Computed values

| formula | space group | method | result |
|---|---|---|---|
| SrCaCu4Ge2 | P-6m2 | r2SCAN | stiffness coefficient c11 167 GPa; stiffness coefficient c12 59.0 GPa; stiffness coefficient c13 17.6 GPa; stiffness coefficient c33 98.7 GPa; stiffness coefficient c44 17.6 GPa |
| Ag3Cr(NH3)6(CN)6·2H2O | P-1 | r²SCAN+rVV10 | stiffness coefficient c24 -2.8 GPa; stiffness coefficient c25 -0.1 GPa; stiffness coefficient c26 -1.4 GPa; stiffness coefficient c34 -9.1 GPa; stiffness coefficient c35 0.8 GPa; stiffness coefficient c36 -0.8 GPa |
| Mn3FeO8 | R-3m | r²SCAN+U+rVV10 | stiffness coefficient c11 360 GPa; stiffness coefficient c12 83.1 GPa; stiffness coefficient c13 22.3 GPa; stiffness coefficient c33 49.0 GPa; stiffness coefficient c44 13.1 GPa; stiffness coefficient c14 4.8 GPa |
| IrPtGe2 | Pmc21 | r2SCAN | stiffness coefficient c44 91.2 GPa; stiffness coefficient c55 79.9 GPa; stiffness coefficient c66 83.3 GPa |
| Y2FeC2 | C2/m | r2SCAN | stiffness coefficient c46 -3.1 GPa |
| Ta4MoS10 | Cm | r²SCAN+rVV10 | stiffness coefficient c46 23.2 GPa |
| BaYCr2O8 | C2 | r²SCAN+U | stiffness coefficient c46 -2.0 GPa |
| Zr2NiRh | Amm2 | r2SCAN | stiffness coefficient c44 19.2 GPa; stiffness coefficient c55 52.4 GPa; stiffness coefficient c66 66.1 GPa |
| Sr2Ag4In5 | Immm | r2SCAN | stiffness coefficient c11 90.1 GPa; stiffness coefficient c12 31.1 GPa; stiffness coefficient c13 28.1 GPa; stiffness coefficient c22 70.1 GPa; stiffness coefficient c23 32.1 GPa; stiffness coefficient c33 123 GPa |
| Ga2TaSbO8 | Cmmm | r2SCAN | stiffness coefficient c11 569 GPa; stiffness coefficient c12 33.1 GPa; stiffness coefficient c13 116 GPa; stiffness coefficient c22 314 GPa; stiffness coefficient c23 185 GPa; stiffness coefficient c33 485 GPa |
| La2IrGa3 | Cm | r2SCAN | stiffness coefficient c44 39.1 GPa; stiffness coefficient c55 27.8 GPa; stiffness coefficient c66 23.5 GPa; stiffness coefficient c15 -8.2 GPa; stiffness coefficient c25 15.8 GPa; stiffness coefficient c35 -3.7 GPa |
| C10H10BrNS | P-1 | r²SCAN+rVV10 | stiffness coefficient c44 7.0 GPa; stiffness coefficient c55 2.6 GPa; stiffness coefficient c66 2.5 GPa; stiffness coefficient c14 0.7 GPa; stiffness coefficient c15 0.3 GPa; stiffness coefficient c16 0.5 GPa |
| La2GeB2O8 | Pbcn | r2SCAN | stiffness coefficient c11 292 GPa; stiffness coefficient c12 102 GPa; stiffness coefficient c13 89.5 GPa; stiffness coefficient c22 216 GPa; stiffness coefficient c23 83.0 GPa; stiffness coefficient c33 176 GPa |
| Pd3Pt3Sn2 | Pmmm | r2SCAN | stiffness coefficient c44 79.8 GPa; stiffness coefficient c55 80.5 GPa; stiffness coefficient c66 84.0 GPa |
| La2MgZn3In4 | P-4m2 | r2SCAN | stiffness coefficient c11 105 GPa; stiffness coefficient c12 34.8 GPa; stiffness coefficient c13 47.7 GPa; stiffness coefficient c33 97.4 GPa; stiffness coefficient c44 44.8 GPa; stiffness coefficient c66 41.5 GPa |
| C10H16N2O8 | P-1 | r²SCAN+rVV10 | stiffness coefficient c44 6.5 GPa; stiffness coefficient c55 11.7 GPa; stiffness coefficient c66 3.1 GPa; stiffness coefficient c14 1.0 GPa; stiffness coefficient c15 -0.3 GPa; stiffness coefficient c16 -0.7 GPa |